Compound	Symmetry	System	measured	Functional	Remark	Result
monoclinic CuAsF5	C2/c, no. 15	two-dimensional structure, 2 layers	-	rVV10	not the ground state	total magnetic moment per atom 0.1 Bohr magnetons per atom
monoclinic AlGa7Ge4O20	P2, no. 3	-	-	r²SCAN	-	median optical transition energy E_med 11.03 eV; ΔH_mix relative to Ga2GeO5 (Pnnm) and Al2GeO5 (Pnnm) 2.294 meV/atom
tetragonal SnO	-	Co_Sn, 1 in 16	-	HSE	-	density of states N(E) averaged over approximately EF ± 0.4 eV 0.009 states/eV per atom; net magnetic moment of the simulation cell (spin only) 3 Bohr magnetons; maximum spin magnetic moment on a single atom 2.624 Bohr magnetons
hexagonal Ta2CN(11-20)	P-6m2, no. 187	7.4 Å film	-	PET-OMAD-S (machine-learned potential)	-	specific surface energy 2.9 J m-2
orthorhombic scandium titanium oxide Sc2TiO5(001)	Cmcm, no. 63	5.0 Å film	-	HSE	-	specific surface energy 1.5 J m-2
FeB-type HfSi(001)	-	5.2 Å film	-	rev-vdW-DF2	-	density of states N(E) averaged over approximately EF ± 0.2 eV 0.920 states/eV per atom
monoclinic cesium cadmium indium phosphide CsCdInP2	C2/m, no. 12	Se_P (3-fold site), 1 in 12	-	HSE	-	computed widest DOS gap near the Fermi level EF 1.014 eV; computed E_LUMO − E_HOMO 0.000 eV
cubic HfRuCoAl intermetallic	F-43m, no. 216	Sn_Al, 1 in 8	-	MACE-MPA-0 (machine-learned potential)	-	substitution energy 0.9 eV
Rh	Fm-3m	(001) surface, 13.2 Å film	Rh (Fm-3m): work function = 4.9 eV (polycrystal, Richardson fit with A = 100, thermionic emission)	GGA-PBEsol	-	WF 5.2 eV
rhombohedral Ta3W intermetallic	R-3m, no. 166	neutral Va_W, 32-atom cell	-	r²SCAN	-	density of states N(E) averaged over approximately EF ± 0.4 eV 1.013 states/eV per atom
tetragonal VOF(100)	P41212, no. 92	9.2 Å film	-	HISS	-	computed electronic band gap 3.7 eV
Y2BiO2	I4/mmm	Al substituting for Bi, 1 in 5	-	r²SCAN	-	a 3.843 angstrom; unit-cell parameter c 13.70 angstrom; mean distance between the dopant and its 20 nearest neighbours 3.754 angstrom; relative variation of the volume per atom 0.287 %
MgVGe	P4/nmm	neutral V vacancy, 24-atom cell, from the pure elements	-	HSE	doubtful: it includes the strain energy of another functional's geometry	formation energy E_f 2.2 eV
rhombohedral MgLaAu4Zn2 intermetallic	R-3m, no. 166	Mn_Mg, 1 in 4	-	r²SCAN	-	substitution energy 0.6 eV
trigonal RhCo3Ni2 intermetallic	P3m1, no. 156	(11-20) slab, 3.8 Å film	-	HSE	doubtful: it includes the strain energy of another functional's geometry	specific surface energy 1.8 J m-2
TiNbVSn	F-43m	-	-	GGA-PBEsol	without LO-TO splitting	ω_max(Γ) 267 1/cm